Computed values

Within DD-RSH-CAM, an O vacancy in monoclinic La₂Ti₃O₉ (No. 12) (direct coordinates 0 0 0.5, Wyckoff symbol 2c) (remark: further charges may be stable; The perfect crystal gains by a distortion that a defect or a carrier set off in another calculation, so it is probably unstable at 0 K, and these numbers are for the undistorted form) is found to have a transition level above valence band (+2/+1) of 4.48 eV, a transition level below conduction band (+2/+1) of 0.00 eV, a transition level above valence band (+1/0) of 4.48 eV and a transition level below conduction band (+1/0) of 0.00 eV.

Within hybrid DFT (HSE06), La on Zr's site next to Si on Zr's site in monoclinic ZrO2 (P21/c) (remark: the host may rearrange around La_Zr–Si_Zr(+1); the host may rearrange around La_Zr–Si_Zr(+2)) is found to have a transition level above valence band (+2/+1) of 0.32 eV and a transition level below conduction band (+2/+1) of 4.89 eV.

A Cu vacancy in sulvanite-type copper tantalum telluride was studied in r2SCAN+rVV10 with HSE06 band edges, where its transition level above valence band (0/-1) equals 0.10 eV and its transition level below conduction band (0/-1) equals 1.62 eV.

Dy on Cu's site in ilmenite-type CuVO3 (R-3) was studied in r2SCAN with HSE06 band edges (remark: further charges may be stable; 4f levels left out), where its transition level above valence band (+2/+1) equals 1.37 eV, its transition level below conduction band (+2/+1) equals 0.09 eV, its transition level above valence band (+1/0) equals 1.43 eV and its transition level below conduction band (+1/0) equals 0.02 eV.

Within r2SCAN with HSE06 band edges, interstitial H in Al3BC3 (P63cm) (remark: further charges may be stable) is found to have a transition level above valence band (+1/-1) of 1.40 eV and a transition level below conduction band (+1/-1) of 1.17 eV.

Interstitial H in LiNb3O8 (Cmcm) was studied in DD-RSH-CAM (remark: further charges may be stable), where its transition level above valence band (+1/0) equals 5.00 eV and its transition level below conduction band (+1/0) equals 0.75 eV.

S vacancy in 2H-MoS2 (P63/mmc) was studied in hybrid DFT (HSE06), where its transition level above valence band (0/-1) equals 0.78 eV, its transition level below conduction band (0/-1) equals 0.66 eV, its transition level above valence band (-1/-2) equals 1.41 eV and its transition level below conduction band (-1/-2) equals 0.02 eV.

Y-site Zr in monoclinic YMo₂SbO₉ (No. 15) (reduced coordinates (0, 0.67, 0.25), position 4e) was studied in hybrid DFT (HSE06) (remark: further charges may be stable), where its transition level above valence band (+1/0) equals 3.51 eV and its transition level below conduction band (+1/0) equals 0.72 eV.

Ga on Al's site next to a vacancy of O in theta-Al2O3 (C2/m) was studied in DFT (r2SCAN), where its transition level above valence band (0/-1) equals 5.43 eV and its transition level above valence band (-1/-2) equals 5.63 eV.

Within hybrid DFT (HSE06), Te-site F in monoclinic Sc₂GeTe₄ (No. 12) (4i site at (0.12, 0, 0.46)) is found to have a transition level above valence band (+1/0) of 0.80 eV and a transition level below conduction band (+1/0) of 0.00 eV.

Within PBE0, the Mg–N complex (Mg_{Zn}–N_{O}) in monoclinic indium gallium zinc oxide (No. 10) (chemically ordered alloy) (remark: Mg_Zn–N_O(+5) has rearranged away from the named sites; Mg_Zn–N_O(+5) may not be converged; Mg_Zn–N_O(+4) has rearranged away from the named sites; Mg_Zn–N_O(+4) may not be converged) is found to have a transition level above valence band (+5/+4) of 0.69 eV.

P-site C in monoclinic AsP (No. 12) was studied in r2SCAN+rVV10 with HSE06 band edges (remark: further charges may be stable), where its transition level above valence band (+1/-1) equals 0.21 eV and its transition level below conduction band (+1/-1) equals 0.06 eV.

Within hybrid DFT (HSE06), a Sc-on-Cu antisite defect in trigonal CuScS₂ (No. 156) is found to have a transition level above valence band (+2/+1) of 1.39 eV and a transition level below conduction band (+2/+1) of 0.51 eV.

Within DD-RSH-CAM, N on Se's site in Ag2GaAlSe4 (I-4) is found to have a transition level above valence band (0/-1) of 0.43 eV and a transition level below conduction band (0/-1) of 1.98 eV.

Within r2SCAN with HSE06 band edges, O-site N in H-type lanthanum pyrosilicate (2i site at (0.3, 0.9, 0.98)) is found to have a transition level above valence band (+3/+2) of 1.19 eV, a transition level below conduction band (+3/+2) of 5.65 eV, a transition level above valence band (0/-1) of 2.18 eV and a transition level below conduction band (0/-1) of 4.66 eV.

Within DD-RSH-CAM, an O vacancy in monoclinic BIT (Wyckoff site 2a, x = 0.57, y = 0.46, z = 0.67) (remark: further charges may be stable) is found to have a transition level above valence band (+2/0) of 3.38 eV and a transition level below conduction band (+2/0) of 1.02 eV.

Within hybrid DFT (HSE06), Ge-site As in monoclinic GeSiSe₃ (No. 12) is found to have a transition level above valence band (+1/-1) of 0.77 eV and a transition level below conduction band (+1/-1) of 0.78 eV.

Within hybrid DFT (HSE06), a H interstitial in orthorhombic Sr₂LaGaO₅ (No. 69) is found to have a transition level above valence band (+1/-1) of 3.39 eV and a transition level below conduction band (+1/-1) of 1.60 eV.

Within hybrid DFT (HSE06), S on N's site in Y4N2S3 (Pnnm) (remark: further charges may be stable) is found to have a transition level above valence band (+1/0) of 2.07 eV and a transition level below conduction band (+1/0) of 0.05 eV.

Within hybrid DFT (HSE06), a Ga-on-Cd antisite defect in rhombohedral CdGaPS (No. 160) is found to have a transition level above valence band (+1/0) of 2.11 eV and a transition level below conduction band (+1/0) of 0.02 eV.

Within r2SCAN+rVV10 with HSE06 band edges, S-site As in monoclinic zirconium trisulphide (No. 11) (reduced coordinates (0.03, 0.25, 0.83), position 2e) is found to have a transition level above valence band (+3/+2) of 0.04 eV, a transition level below conduction band (+3/+2) of 1.95 eV, a transition level above valence band (+2/+1) of 0.49 eV, a transition level below conduction band (+2/+1) of 1.49 eV, a transition level above valence band (+1/0) of 1.02 eV and a transition level below conduction band (+1/0) of 0.96 eV.

Within hybrid DFT (HSE06), Mo-site Nb in tetragonal In₂MoO₆ (No. 136) is found to have a transition level above valence band (+1/0) of 0.72 eV, a transition level below conduction band (+1/0) of 1.60 eV, a transition level above valence band (0/-1) of 0.73 eV and a transition level below conduction band (0/-1) of 1.58 eV.

Within hybrid DFT (HSE06), Sn-site Dy in orthorhombic TiSn₃O₈ (No. 71) (2b site (0, 0.5, 0.5)) (remark: further charges may be stable; 4f levels left out) is found to have a transition level above valence band (+1/0) of 0.05 eV, a transition level below conduction band (+1/0) of 3.73 eV, a transition level above valence band (0/-1) of 0.42 eV and a transition level below conduction band (0/-1) of 3.37 eV.

Within r2SCAN with HSE06 band edges, Si on B's site in Sr2BN2F (Pnma) is found to have a transition level above valence band (+1/0) of 1.23 eV, a transition level below conduction band (+1/0) of 2.51 eV, a transition level above valence band (0/-1) of 1.93 eV and a transition level below conduction band (0/-1) of 1.82 eV.